At the optB88-vdW//rev-vdW-DF2 level, SiCl<sub>3</sub>I* on Si-terminated IrSi(011) (setting with b < a < c) (remark: the same calculation in rev-vdW-DF2 missed its lab check) shows an E<sub>ad</sub> (negative = bound) of -0.70 eV and an energy of formation from HCl(g), SiH<sub>4</sub>(g), HI(g) and H<sub>2</sub>(g) of -3.80 eV. According to HSE06 (partly with r2SCAN force constants) + T-matrix and Boltzmann transport, an O<sub>As</sub> center in GaAs (neutral, off-center O, 1 unpaired electron, defect concentration 1×10²⁰ cm⁻³) (remark: the same calculation in r2SCAN missed its lab check; leaves out scattering by the defect's spin or reorientation) has an avg. phonon-defect scattering rate (ΔM only, f = 0.5 THz) of 0.0072 ns⁻¹, an avg. phonon-defect scattering rate (ΔM only, f = 1 THz) of 0.12 ns⁻¹, an avg. phonon-defect scattering rate (ΔM only, f = 1.5 THz) of 0.70 ns⁻¹, an avg. phonon-defect scattering rate (ΔM only, f = 2 THz) of 3.6 ns⁻¹, an avg. phonon-defect scattering rate (ΔM only, f = 3 THz) of 20 ns⁻¹ and an avg. phonon-defect scattering rate (ΔM only, f = 4 THz) of 6.6 ns⁻¹. At the r2SCAN-D4//ωB97X-D3(BJ) level, the gas-phase ion-pair formation e⁻ + SiF(OMe) → SiF⁺ + OCH3⁻ + e⁻ (remark: not checked against measurements) shows a thermodynamic threshold energy at 0 K of 10.92 eV. At the ωB97M-V/C-PCM//B3LYP-D4 level, the reaction of the HF<sub>2</sub>⁻ anion with SiF<sub>3</sub>–SnH<sub>3</sub> (model compound for SiGeSn) that cleaves the Si–Sn linkage in water (associative alternative to the lowest reaction path identified, at 1 M etchant with 3 more explicit waters) (remark: this method missed its lab check; rough, as a constrained structure stands in for a saddle) shows a Gibbs free energy barrier at 25 °C (largest rise from the reactants or any preceding minimum) of 30.0 kJ/mol. According to PBEsol + defect scattering theory, a Pt<sub>Ni</sub> center in NiSi [#62] (remark: not checked against measurements) has an orientationally averaged specific residual resistivity (dilute limit) of 1.85 μΩ cm per at.%. According to r2SCAN+rVV10, pseudomorphic silver on iridium (110) (1 ML) has an E<sub>vac</sub> − E<sub>F</sub> of 4.50 eV, a nearest-neighbor distance from the first layer to substrate Ir of 2.83 Å, a Bader charge q per atom, first atomic layer of 0.10 e, an unsigned Hirshfeld spin moment per atom in the outermost layer of 0.00 Bohr magnetons and a surface-layer d-band centre with respect to the Fermi level of -4.02 eV. At the optB88-vdW//rev-vdW-DF2 level, the reaction cyclo[C(CH2CH3)(O)CHCHCHCH]* → cyclo[C(CH2CH3)(O)CCHCHCH]* + H* on Ru(10-15) (remark: not checked against measurements) shows an energy change of the surface reaction, each species adsorbed on its own of -0.04 eV. According to harmonic transition-state theory on RPBE//rev-vdW-DF2, SiHI* → SiH* + I* on C49 TiSi<sub>2</sub>(021) (Si-terminated, a < c < b setting) has a log10(k<sub>f</sub>/s⁻¹) at 200 °C of 8.0, a log10(k<sub>f</sub>/s⁻¹) at 300 °C of 8.8, a log10(k<sub>f</sub>/s⁻¹) at 400 °C of 9.4 and a log10(k<sub>rev</sub>/s⁻¹) at 300 °C, per site at unit coverages of 3.8. At the LDA level, Ge-doped rutile TiO<sub>2</sub> (1 Ge replacing Ti in 8 formula units) (pseudomorphic (101) film on MoO<sub>2</sub>, P1 symmetry, referred to the ideal rutile axes) (remark: not checked against measurements) shows a lattice constant a of 4.587 Å, a lattice parameter b of 4.814 Å, a c lattice parameter of 2.884 Å, a volume per formula unit of 31.80 Å³ and a largest cell-angle deviation Δθ<sub>max</sub> from 90° of 3.1 °. According to r2SCAN, random fcc Cu<sub>0.75</sub>Ni<sub>0.25</sub> alloy with an intrinsic stacking fault on (111) (no solute enrichment or depletion) (remark: rough) has a fault-normal expansion of 0.01 Å. According to HSE06, a Vac<sub>O</sub> center in alpha-quartz GeO<sub>2</sub> [#152] (charge +1, spin 1/2, about C1 symmetry, nucleus: Ge with 3 O at 1.76 to 1.77 Å, with the most spin) (remark: this charge is never the stable one) has a ⁷³Ge quadrupolar coupling constant of -8.54 MHz, a η of 0.61, a N↑ − N↓ in the atom's Voronoi cell of 0.616 electrons, a l = 0 projected spin population in the atom's PAW sphere of 0.180 electrons, an integrated p spin density inside the atomic PAW sphere of 0.189 electrons and a d-orbital spin population in the atom's PAW sphere of 0.009 electrons. At the optB88-vdW//r2SCAN+rVV10 level, the reaction [C5H7O2]* + Ru(dmbd)(CO)3 → [C5H7O2]Ru(dmbd)(CO)2* + CO (Ru(dmbd)(CO)3 = tricarbonyl(2,3-dimethylbutadiene)ruthenium) at a full inhibitor layer of acetylacetone (enol) (bound by Hacac → C5H7O2* + ½ H2; 3.4 per nm²) on clean (100) surface of TiN (1.78 nm² supercell) (remark: not checked against measurements; from a constrained structure, not a true saddle; its electronic state is in doubt) shows an E<sub>a</sub> from the adsorbed state of 5.47 eV. At the RPBE ΔSCF on r2SCAN+rVV10 geometries level, a Si atom (in ClSi; bonded to Cl, and to 4 W of the surface) of reacted Si2Cl6 (split into ClSi (on W), Cl2Si (on W) and 3 × Cl (on W)) on bare W(110) (coverage 0.88 per nm²) (remark: not checked against measurements; other products may be lower) shows a vacuum-referenced Si 2p3/2 binding-energy shift (work function of the adsorbate-free surface added) vs. gas-phase Si<sub>2</sub>Cl<sub>6</sub> (Si bonded to 3 Cl and Si) of -4.70 eV. At the scalar-relativistic LDA level, a free pair of neutral arsenic and ruthenium atoms (lowest state found, classical two-body scattering using the repulsive portion of V(R), COM collision energy) (remark: not checked against measurements) shows an elastic momentum-transfer cross section Q<sub>m</sub> at 100 eV of 4.31 Å², an elastic momentum-transfer cross section Q<sub>m</sub> at 300 eV of 2.80 Å², an elastic momentum-transfer cross section Q<sub>m</sub> at 1000 eV of 1.52 Å² and an elastic momentum-transfer cross section Q<sub>m</sub> at 3000 eV of 0.814 Å². According to r2SCAN with semicore states, an O atom (bonded to 1 Ga and 2 Zn at 1.81 to 1.99 Å) in low-density amorphous structure of InGaZnO<sub>4</sub> at 4.75 grams per cubic centimetre (no defects, quench #1) (remark: such values missed their lab check; a learned potential made the glass) has a ¹⁷O quadrupole coupling constant (C_Q) of 4.37 MHz. At the r2SCAN-D4/SMD//B3LYP-D4 level, the aqueous cleavage of the Ga-N bond of Ga(OH)2(H2O)-NHGa(OH)2(H2O) (a cluster model of GaN) by HF (3 further explicit waters, etchant at 1 mol/L, a path on which the metal first binds the new group) (remark: this method missed its lab check; the metal has fewer neighbors than in many solids, so may react far more easily than its film; the metal may hold too few waters; ωB97M-V's barriers on metals are below measured ones; forms with a further bridge, which can be much lower, were left out) shows a Gibbs free energy barrier at 25 °C (largest rise from the reactants or any preceding minimum) of 51.4 kJ/mol and a log₁₀(k<sub>TST</sub>/s⁻¹) per bond (25 °C, [etchant] = 1 M) of 3.8.